Task: estimate the HISS result for a Ge vacancy near the interface of coherently strained Si<sub>0.5</sub>Ge<sub>0.5</sub> on a Si(001) substrate (7.8 Å deep in Si<sub>0.5</sub>Ge<sub>0.5</sub> from interface 1, site coordinated by 2 Ge and 2 Si) (remark: one site in one model; shallow levels aren't counted; a nearby site is lower; a lower state of another sort isn't counted).
Answer: stable charge with the Fermi level at the VBM of Si0.5Ge0.5 0.00 e and stable charge with the Fermi level at the CBM of Si0.5Ge0.5 -2 e